At the PBE level, Pd4SiGe3 [Pm, monoclinic] (remark: doubtful: it includes the strain energy of another functional's geometry) shows a PdGe–PdSi mixing energy (Pnma endmembers as reference) of 4.534 meV/atom.